Simulation summary

Within r²SCAN, CaCu$_{2}$Sn$_{2}$ intermetallic (C2/m, monoclinic) (r2SCAN-optimized geometry with lattice parameters b < c < a) is found to have a ρ×λ figure of merit (constant mean free path, from the isotropic average of the conductivity tensor) of 15.0 ×10⁻¹⁶ Ω m².

Within harmonic transition-state theory on rev-vdW-DF2, the elementary step Al(CH$_{3}$CH(CH$_{2}$)CH$_{3}$)3* + ScCl$_{3}$* → Al(CH$_{3}$CH(CH$_{2}$)CH$_{3}$)3Cl* + ScCl$_{2}$* on Al$_{3}$Sc(111) with mixed Al/Sc termination (remark: this method missed its lab check on barriers; only an estimate, as no saddle converged) is found to have a log10 of the forward reaction rate per site in s⁻¹ at unit coverages and 200 °C of -0.1, a log10 of the forward reaction rate per site in s⁻¹ at unit coverages and 300 °C of 2.0, a log10 of the forward reaction rate per site in s⁻¹ at unit coverages and 400 °C of 3.5 and a log₁₀(k_−1/s⁻¹), reverse step, per site with θ = 1 for each reacting adsorbate, T = 300 °C of 11.6.

the reaction of adsorbed SiH$_{4}$ with adsorbed Cl to give adsorbed SiH$_{3}$ and HCl on the Si-terminated hexagonal MoSi$_{2}$(10-11) surface was studied in harmonic transition-state theory on optB88-vdW//rev-vdW-DF2 (remark: the same calculation in rev-vdW-DF2 missed its lab check on barriers), where its log10 of the forward reaction rate per site in s⁻¹ at unit coverages and 200 °C equals -6.8, its log10 of the forward reaction rate per site in s⁻¹ at unit coverages and 300 °C equals -3.5, its log10 of the forward reaction rate per site in s⁻¹ at unit coverages and 400 °C equals -1.2 and its log₁₀(k_−1/s⁻¹), reverse step, per site with θ = 1 for each reacting adsorbate, T = 300 °C equals 2.5.

a slab model of the orthorhombic Pca21 ZrO$_{2}$ (101) surface (free-standing, 8 cation layers) (polar c axis, +1.5% in-plane biaxial strain, 1 OH⁻ on the P+ face and 1 H⁺ on the P− face per 38 Å²) was studied in one-shot HSE06 on r2SCAN+rVV10 orbitals and geometries (remark: not checked against measurements; sensitive to the arrangement of H; the k-mesh can miss a band edge), where its electron affinity χ of the positively poled surface, referenced to the bulk conduction band minimum equals 2.62 eV and its electron affinity from the bulk CBM at the negative polar surface equals 1.18 eV.

Within PBEsol at r2SCAN's lattice, the N self-interstitial ($\mathrm{N_{i}}$) in wurtzite GaN (charge -1, Cs symmetry, local vibrational mode: the highest of 5, mainly a stretch of N-N) is found to have a harmonic wavenumber of 1073 cm-1.

The reaction O-H* + Ta(NtBu)(NMe2)3 → O-Ta(NHtBu)(NMe2)3* (Ta(NtBu)(NMe2)3 = (tert-butylimido)tris(dimethylamido)tantalum) on methylated a-SiO$_{2}$ (SiOCH model) with 2.8 Si-CH$_{3}$ and 1.4 OH per nm² (in-plane cell area 1.45 nm², pressure of the gas 10 Pa) was studied in transition-state theory on ωB97M-V//r2SCAN+rVV10 (remark: r2SCAN+rVV10 missed its lab check on sticking probabilities; one patch of a glass that a learned potential made; the product can fall back, so it assumes a further step that takes 1 s; the slab may have a lower form; with estimated vibrations), where its log10 of the net rate per site in s⁻¹ at 150 °C, ignoring competing reactions equals 2.5, its log10 of the net rate per site in s⁻¹ at 250 °C, ignoring competing reactions equals 0.8, its log10 of the net rate per site in s⁻¹ at 350 °C, ignoring competing reactions equals -2.0 and its log10 of the net rate per site in s⁻¹ at 450 °C, ignoring competing reactions equals -4.2.

Within HSE06 (relaxed in HSE06), interstitial H in amorphous In-Ga-Zn oxide (In:Ga:Zn = 3:1:1) (mean over samples, Fermi level at the conduction band minimum, against ½H2) (remark: a learned potential made the glass; the activation energy is too high, to judge by measurements) is found to have an E$_{f}$ + E$_{m}$ (lowest formation energy, long-range migration barrier), q = +1 of 0.07 eV.

the gas-phase dissociative ionization e⁻ + HfF4(py) → HfF4⁺ + pyridine + 2 e⁻ (py: pyridine) was studied in ωB97M-V//ωB97X-D3(BJ) (remark: not checked against measurements), where its minimum energy thermochemically required for the reaction at 0 K equals 15.17 eV.

Within harmonic transition-state theory on r2SCAN+rVV10//rev-vdW-DF2, the bond scission of adsorbed SiI$_{3}$CH$_{2}$CHCH$_{2}$ that gives CH$_{2}$CHCH$_{2}$* and SiI$_{3}$* on the Si-terminated (111) surface of CoSi$_{2}$ (remark: the same calculation in rev-vdW-DF2 missed its lab check on barriers) is found to have a log₁₀ of the forward rate constant k$_{f}$ (s⁻¹) at 200 °C of -1.7, a log₁₀ of the forward rate constant k$_{f}$ (s⁻¹) at 300 °C of 1.0, a log₁₀ of the forward rate constant k$_{f}$ (s⁻¹) at 400 °C of 3.0, a log₁₀(k_−1/s⁻¹), reverse step, per site with θ = 1 for each reacting adsorbate, T = 300 °C of -8.8 and a log10 of the fraction of gas-phase collisions with the surface that lead to reaction at 300 °C of -8.3.

the MoO$_{2}$(CH$_{3}$)Cl adsorbate on Mo(110) was studied in optB88-vdW//rev-vdW-DF2 (remark: the same calculation in rev-vdW-DF2 missed its lab check), where its E$_{f}$ [Mo(s)/CH$_{4}$(g)/HCl(g)/H$_{2}$O(g)/H$_{2}$(g) references] equals -3.78 eV.

O_i in amorphous InGaZnO$_{4}$ with a low mass density of 5.53 g/cm³ (charge -2, as an oxide ion, with O bonded to Ga at 1.80 Å, Zn at 2.07 Å, In at 2.13 Å) was studied in r²SCAN (remark: a learned potential made the glass), where its highest harmonic vibrational frequency of the defect atoms (host fixed) equals 648 cm-1 and its Bader charge on that O atom equals -1.28 e.

Within HSE06, rhenium phosphide (Re$_{2}$P) (Pnma, orthorhombic) (crystal structure from r2SCAN, cell edges b, a, c in order of increasing length) is found to have a resistivity–mean free path product for transport along a, constant-λ approximation of 18.9 ×10⁻¹⁶ Ω m², a resistivity–mean free path product for transport along b, constant-λ approximation of 12.6 ×10⁻¹⁶ Ω m², a product of bulk resistivity and electron mean free path for current along c, with constant mean free path of 11.3 ×10⁻¹⁶ Ω m² and a ρ×λ figure of merit (constant mean free path, from the isotropic average of the conductivity tensor) of 13.6 ×10⁻¹⁶ Ω m².